Computed values

carborundum (SiC) (No. 187) by WC (remark: doubtful: it includes the strain energy of another functional's geometry) => ΔE relative to P3m1 1265 meV/atom